crystal	system	method	remark	Bader charge of the reacting Ru atom at the transition state [e]	Bader charge of the reacting C atom at the transition state [e]	Bader charge of the reacting H atom at the transition state [e]
bare (0001) face of ruthenium	reaction Hf(NMe2)4 → C8H23HfN4* + H* (by C-H scission; Hf(NMe2)4 = tetrakis(dimethylamido)hafnium) at a full inhibitor layer of HCOOH (bound by HCOOH → CHO2* + ½ H2; 7.6 per nm²), A = 1.57 nm² per cell	r2SCAN+rVV10	the inhibitors move aside, over an unknown barrier	0.07	0.59	-0.11